Calculated properties

When In on Ga's site in InGaZnO4 (space group P2/m) (Ga and Zn ordered in rows, charge 0, atom: O with 4 In at 2.08 to 2.22 Å, 2.1 Å from the defect) is calculated with r2SCAN ΔSCF (remark: such values missed their lab check), the O 1s XPS chemical shift vs. the equivalent site in the defect-free crystal is 0.07 eV, the O 1s BE shift referenced to the mean over O sites in the pristine host is -0.03 eV, the initial-state component of the oxygen 1s XPS chemical shift, referenced to the same crystallographic site in the defect-free host is 0.11 eV and the final-state term of the O 1s CLS (referenced to the equivalent site in the defect-free bulk) is -0.04 eV.